Simulation summary

DD-r2SCAN predicts that hafnium-site tin (SnHf) in m-hafnium oxide (in its lowest form at each charge) (remark: not checked against measurements) has an Ω$_{rel}$ at q = 0 of -0.1 Å^3, a dE_f/dε for biaxial strain in the (001) plane, tension positive, q = 0 of 36 meV/% and a strain derivative of the defect formation energy under uniaxial tension along [100], charge state 0 of 2 meV/%.